compound & system & theory & result \\
\hline
isolated neutral Cs–Pb diatomic system & most stable electronic state found within the spin-unrestricted approach & scalar-relativistic r2SCAN & ⟨S²⟩ at 0.9 Å 1.76; ⟨S²⟩ at 1 Å 0.76; ⟨S²⟩ at 1.1 Å 0.76; ⟨S²⟩ at 1.2 Å 0.76; ⟨S²⟩ at 1.3 Å 0.76; ⟨S²⟩ at 1.4 Å 0.76 \\
an isolated pair of neutral N and Cr atoms & lowest electronic state found, spin-unrestricted & scalar-relativistic r2SCAN & ⟨S²⟩ at 0.8 Å 3.75; ⟨S²⟩ at 0.9 Å 3.75; ⟨S²⟩ at 1 Å 3.76; ⟨S²⟩ at 1.1 Å 3.76; ⟨S²⟩ at 1.2 Å 3.77; ⟨S²⟩ at 1.3 Å 3.79 \\